Calculated properties

Si–N bond cleavage by aqueous OH⁻ in the silicon nitride cluster model Si(NH$_{2}$)$_{2}$F-NHSiH$_{3}$, no further explicit waters, etchant at 1 mol/L, associative path by DLPNO-CCSD(T)/CBS//B3LYP-D4 plus ωB97M-V/SMD solvation (remark: this method missed its lab check; the change with temperature is unreliable; with so few waters the separated reactants lie too high, so the etchant seems too reactive; ωB97M-V's Si-N barriers are far below those from measured etch rates) → log10 of the Eyring rate per bond in s⁻¹ (80 °C, 1 mol/L of etchant) 2.1
HCl adsorbate on a clean amorphous InGaZnO$_{4}$ substrate, coverage 0.86 per nm², reacted: split into Cl (on Zn) and H (on O), 1 Cl-H bond opened by ωB97M-V//r2SCAN+rVV10 (remark: not checked against measurements; one small patch, and a learned potential made the glass; other products may be lower) → reactive adsorption energy from the gas (negative if exothermic) -2.65 eV
the gas-phase dissociation ZrI3⁻ → ZrI2 + I⁻ by ωB97M-V//ωB97X-D3(BJ) (remark: not checked against measurements; a ground state's spin is unsure) → dissociation energy at 0 K 2.59 eV
amorphous Ga$_{2}$O$_{3}$ (a-Ga$_{2}$O$_{3}$), Ga atom (bonded to 4 O at 1.82 to 1.88 Å) (the 2nd highest in coupling of 3 such), pristine, quenched model 4 by DFT-r2SCAN (remark: such values missed their lab check; a learned potential made the glass) → quadrupole coupling C_Q of ⁷¹Ga -12.4 MHz, field-gradient asymmetry η 0.48
gaseous Nb(NtBu)Cl3, name: (tert-butylimido)trichloroniobium by ωB97X-D3(BJ) → Hirshfeld charge on the Nb atom 0.72 e, Hirshfeld charge on the tert-butylimido ligand -0.12 e, Hirshfeld charge on each Cl atom -0.20 e
gas-phase reaction SbMe2I → SbMe2 + I by a collision-limit estimate on PBE0-D3(BJ) (remark: not checked against measurements) → log10 of an upper bound on the high-pressure rate constant in s⁻¹ (200 °C) -9.7, log10 of an upper bound on the high-pressure rate constant in s⁻¹ (300 °C) -5.2, log10 of an upper bound on the high-pressure rate constant in s⁻¹ (400 °C) -2.1
substitutional Rh on the W site in freestanding 2H-WSe$_{2}$ monolayer by DFT-HSE06 (remark: a hybrid suits the metal reservoir poorly; not checked against measurements) → formation energy when neutral (from fcc Rh and bcc W) 2.69 eV
the gas-phase dissociative ionization e⁻ + SeO2Cl2 → SeOCl2⁺ + O + 2 e⁻ by B2GP-PLYP-D3(BJ)//ωB97X-D3(BJ) (remark: not checked against measurements) → thermochemical threshold energy at 0 K 13.10 eV
gas-phase reaction ZnMe(SiCl3) → ZnMe + SiCl3 by a collision-limit estimate on ωB97M(2)//PBE0-D3(BJ) (remark: not checked against measurements) → log10 of an upper bound on the high-pressure rate constant in s⁻¹ (200 °C) -15.3, log10 of an upper bound on the high-pressure rate constant in s⁻¹ (300 °C) -9.4, log10 of an upper bound on the high-pressure rate constant in s⁻¹ (400 °C) -5.2
α-quartz SiO2(0001) with 9.7 geminal silanols per nm², C atom (bonded to 3 H and C; one of 3 alike) of intact adsorbed AlEt3, coverage 0.70 per nm² by r2SCAN on r2SCAN+rVV10 geometries → Bader charge of C (ground state) 0.03 e, Bader charge of C (with the core hole, counting its charge) -1.10 e, adsorbate's gain of Bader electrons with the core hole (which overstates the charge transfer) 0.05, range of the initial-state C 1s shifts over the like atoms (highest less lowest) 0.26 eV
monoclinic HfO2 in P21/c, C on O's site next to N on O's site, charge +2, at a 3-fold site of O, C1 symmetry by DFT-r2SCAN → bond length C-N (at the defect) 1.239 Å, net spin moment 1 μB
gas-phase dissociation Ta(NtBu)(NEtMe)2 → Ta(NEtMe)2 + NtBu by PBE0-D3(BJ)//ωB97X-D3(BJ) (remark: not checked against measurements) → bond dissociation energy at 0 K 5.85 eV
hexagonal GaN, As-on-N substitution neighboring the N vacancy, charge 0, spin 1/2, about Cs symmetry, nucleus: Ga with 4 N at 1.94 to 1.95 Å, 3.2 Å from the atom with the most spin, mean of 2 alike by PBEsol on HSE06 geometries (remark: the isotropic part lacks core polarization) → isotropic ⁶⁹Ga hyperfine coupling a 54.2 MHz, axial ⁶⁹Ga hyperfine coupling b (A∥ = a + 2b) 2.21 MHz
the reaction MoNBr2* → MoNBr* + Br* on Mo/N-terminated β-Mo2N(001) by harmonic transition-state theory on optB88-vdW//rev-vdW-DF2 (remark: the same calculation in rev-vdW-DF2 missed its lab check on barriers; the saddle has no imaginary mode on a rigid slab; an earlier saddle may be higher) → log10 of the forward rate constant in s⁻¹ (200 °C) 10.9, log10 of the forward rate constant in s⁻¹ (300 °C) 11.3, log10 of the forward rate constant in s⁻¹ (400 °C) 11.5, log10 of the backward rate constant in s⁻¹ (300 °C, per site at unit coverages) 6.9
bare Mo(110) versus methylated amorphous SiO$_{2}$ (a model of SiOCH), with 2.8 Si-CH$_{3}$ and 1.4 OH per nm², initial uptake of tricarbonyl(2,3-dimethylbutadiene)ruthenium with no inhibitor, P$_{prec}$ = 10 Pa by transition-state theory on rev-vdW-DF2//r2SCAN+rVV10 (no better than guessing on published processes) (remark: this method missed its lab check on sticking probabilities; first steps on ideal surfaces, not a film's selectivity; one patch of a glass that a learned potential made; the slab may have a lower form; this approach missed its lab check on selectivity; uptake on Mo(110) may be too high; uptake on SiOCH may be too low) → log10 of the uptake rate on Mo(110) over that on SiOCH (150 °C) 14.3
a-SiBCN containing 8 at.% H (Si$_{28}$B$_{24}$N$_{54}$C$_{8}$H$_{10}$ cell), reaction Si-C + H2 → Si-H + H-C of one molecule with one Si-C bond, for one representative 1.96 Å Si–C bond, attacked Si coordinated by 3 N and 1 C, leaving C by 1 B and 3 Si, at 80°, 108° and 134° to the breaking bond by PBE0-D3(BJ) on r2SCAN+rVV10 geometries (remark: barely checked against measurements; the glass is a bond-switching model; other bonds change too; this glass's gap and easiest reactions may be those of defects; probably about 0.2 eV too low, to judge by coupled cluster on molecules) → transition-state energy (relative to the free gas and the empty glass) 2.55 eV, activation barrier (from the molecule's lowest state beside the bond) 0.15 eV
monoclinic ZrO$_{2}$, Ti-on-Zr substitution neighboring the Zr vacancy, most stable geometry for each charge state by DD-r2SCAN (remark: not checked against measurements) → relaxation volume (charge -4, Fermi level at the valence band top) 9.5 Å³, relaxation volume (charge -4, Fermi level at the conduction band bottom) 8.2 Å³, slope of the formation energy with tensile biaxial strain in the (001) plane (charge -4, Fermi level at the valence band top) -169 meV/%, slope of the formation energy with tensile strain under uniaxial stress along [100] (charge -4, Fermi level at the valence band top) -204 meV/%
N at the Mo(110)/Ru(0001) coincidence interface, 1 solute per 1.05 nm², 15:16 surface unit cell match, twist angle 24.7°, Ru strain 3% and 0.9% by DFT-r2SCAN (remark: this method missed its lab check; an idealized interface, with no sites tried inside the Ru) → Rice-Wang change in the work of separation per solute atom (negative if embrittling) (solute on the Ru fracture surface) -1.17 eV, change in the work of separation per area (solute on the Ru fracture surface) -0.18 J/m²
amorphous indium gallium zinc oxide with an atomic ratio of In:Ga:Zn = 4:2:3, In atom (bonded to 5 O; to 6 O without the defect; 2.56 Å from the defect) at an O vacancy (charge 0; the missing O was bonded to 3 In and 1 Zn; nearest metals Zn at 1.8 Å, In at 2.1 Å, In at 2.6 Å, In at 2.7 Å and Ga at 3.1 Å) by HSE06 on r2SCAN geometries (remark: such values missed their lab check, which had only other elements; a learned potential made the glass) → quadrupole coupling C_Q of ¹¹⁵In -214 MHz
clean Ru(0001), full inhibitor layer of benzaldehyde (bound by benzaldehyde → C7H5O* + ½ H2), 1.57 nm² surface unit cell, packing density 2.5 molecules/nm² by r2SCAN+rVV10 → work function 3.82 eV
β-Si$_{3}$N$_{4}$(0001) with 6.0 NH$_{2}$/nm² and 6.0 NH/nm², band of the free N-H stretch of weakly hydrogen-bonded NH2 bonded to Hf and Si (one mode per cell) at the reacting site before the step N-HfCl3* + NH3 → N-HfCl2(NH2)* + HCl (earlier: HfCl4 binds at N-H and loses Cl as HCl), cell area 1.5 nm² by DFT-PBEsol (remark: not checked against measurements) → infrared intensity (per cell, field normal to the surface) 0.0 km/mol
Sc/F co-substituted polar orthorhombic ZrO$_{2}$, Sc at 12.5% of the cation sublattice and F at 6.25% of the anion sublattice, stress-free, one Zr$_{28}$Sc$_{4}$O$_{60}$F$_{4}$ SQS, homogeneous ferroelectric reversal along the tetragonal-mediated path by r2SCAN+rVV10 → mean travel of the anions relative to the cations 0.565 Å, effective charge of an anion over its travel -1.83 e
BaF$_{2}$(111), reaction Ba(acac)* + F* + Sn(acac)2(g) → Ba(acac)2* + SnF(acac)(g) at a top Ba atom (originally bonded to 7 F), 1.48 nm² surface cell by r2SCAN+rVV10 (remark: not checked against measurements) → reaction energy of the ligand's uptake -0.09 eV
alpha-Al$_{3}$Y, at the r2SCAN equilibrium geometry by HSE06 + Boltzmann transport with a constant mean free path (remark: the same calculation in r2SCAN missed its lab check; so anisotropic that a polycrystal's value can lie far from the mean) → ordinary weak-field Hall coefficient at 295 K (negative if electron-like) (field along a) 2.49 ×10⁻¹⁰ m³/C, ordinary weak-field Hall coefficient at 295 K (negative if electron-like) (field along c) -0.826 ×10⁻¹⁰ m³/C, ordinary weak-field Hall coefficient at 295 K (negative if electron-like) (averaged over directions) 1.39 ×10⁻¹⁰ m³/C